GGA-PBEsol predicts that the (110) surface plane of YScN2 in P4/mmm, #123 (9.4 Å thick) has an electron affinity of 3.2 eV.
GGA-PBE predicts that the (111) surface plane of antifluorite Li2Se (17.4 Å thick) has an electron affinity of 1.4 eV.
HSEsol predicts that the (111) surface plane of K2S in Fm-3m, #225 (8.6 Å thick) has an electron affinity of 1.0 eV.
PBE+D3 predicts that a sheet of Sn2SSe3 in Pm (3 layers) (remark: doubtful) has an electron affinity of 5.8 eV.
r2SCAN+D3(BJ) predicts that a sheet of Sn2SSe2Te in Pm (1 layer) (remark: doubtful) has an electron affinity of 5.5 eV.
PBE+rVV10L predicts that the (100) surface plane of alpha-PbO2-type SnO2 in Pbcn, #60 (4.8 Å thick) has an electron affinity of 6.6 eV. Measurements on SnO2 (rutile, P42/mnm) find an electron affinity of 4.5 eV (approximate, from conduction band minimum versus vacuum).
PBEsol+D3(BJ) predicts that the (110) surface plane of chalcopyrite CdSnAs2 (8.6 Å thick) has an electron affinity of 4.3 eV. When CdSnAs2 (I-42d) is measured, the electron affinity is 4.9 eV.
r²SCAN gives the (110) surface plane of CaBrCl in P2/m, #10 (7.1 Å thick) an electron affinity of 2.1 eV.
HSE06@PBE gives a sheet of Sn2BiNbO6 in R3 (2 layers) (remark: doubtful) an electron affinity of 2.6 eV.
r²SCAN predicts that the (110) surface plane of B3 AlP (7.7 Å thick) has an electron affinity of 4.2 eV.
GGA-PBEsol gives the (11-20) surface of BiSb in R3m (8.9 Å film) an electron affinity of 4.2 eV.
rev-vdW-DF2 predicts that a 2D form of GeSb2Se4 in R3m, #160 (1-layer-thick film) (remark: doubtful) has an electron affinity of 5.7 eV.
HSE06@PBE predicts that the (100) surface plane of Mg2Cd2HgTeSe4 in C2, #5 (9.7 Å thick) has an electron affinity of 4.5 eV.
r2SCAN+rVV10 gives a 2D form of AgBiOCl2 in Cmcm, #63 (1-layer-thick film) an electron affinity of 3.6 eV.
HSE06@PBE gives the (010) surface plane of GeSi2 in Imma, #74 (slab thickness 11.7 Å, H-passivated) an electron affinity of 3.3 eV.
HSE predicts that a 2D form of WS2 has an electron affinity of 3.8 eV.
PBE0@PBE predicts that the (11-20) surface plane of Al4PAs2Sb in P3m1, #156 (10.2 Å thick) has an electron affinity of 3.3 eV.
GGA-PBE predicts that the (001) surface plane of SiGe in Pmma, #51 (slab thickness 5.6 Å, H-passivated) has an electron affinity of 3.4 eV.
optB88-vdW gives the (110) surface plane of 3C-SiC (slab thickness 6.2 Å, H-passivated) an electron affinity of 2.8 eV.
PBE+D3(BJ) predicts that a 2D form of BiInSe3 in P2_1/m, #11 (thickness of 2 layers) has an electron affinity of 5.1 eV.
optB86b-vdW predicts that a sheet of BiSbSeTe2 in R3m (1 layer) (remark: doubtful) has an electron affinity of 4.5 eV.
rev-vdW-DF2 gives a 2D form of PbBr2 in Cmce, #64 (thickness of 2 layers) an electron affinity of 4.5 eV.
HSE06@PBE gives the (10-10) surface of wurtzite ZnSe in P63mc (7.0 Å film) an electron affinity of 3.7 eV. When ZnSe (cubic, F-43m) is measured, the electron affinity is 4.09 eV.
PW91 predicts that the (11-20) surface of wurtzite InSb in P63mc (7.0 Å film) has an electron affinity of 4.0 eV. Experimentally, InSb (zincblende, F-43m) has an electron affinity of 4.59 eV (298 K).
LDA predicts that the (100) surface plane of In3P2Sb in I-4m2, #119 (4.3 Å thick) has an electron affinity of 4.0 eV.
r²SCAN predicts that the (001) surface plane of rock-salt AgCl (14.0 Å thick) has an electron affinity of 4.2 eV. In the lab, AgCl (Fm-3m) shows an electron affinity of 3 eV.
LDA predicts that a 2D form of W2MoS5Se in Cm, #8 (1-layer-thick film) (remark: doubtful) has an electron affinity of 4.3 eV.
PBE+D3(BJ) predicts that a sheet of PbSiCS in R3m (1 layer) (remark: doubtful) has an electron affinity of 3.9 eV.
r²SCAN predicts that the (001) surface plane of tetragonal scheelite BiVO4 (11.6 Å thick) has an electron affinity of 5.0 eV.
GGA-PBEsol gives the (11-20) surface plane of Ge2Sn in P-3m1, #164 (slab thickness 4.2 Å, H-passivated) an electron affinity of 3.3 eV.
rev-vdW-DF2 gives the (11-20) surface of SnSiGe2 in P3m1 (4.2 Å film, hydrogen-capped) an electron affinity of 3.1 eV.
PBE+D3(BJ) gives a 2D form of CdI2-type MgI2 in P-3m1, #164 (thickness of 2 layers) an electron affinity of 2.7 eV.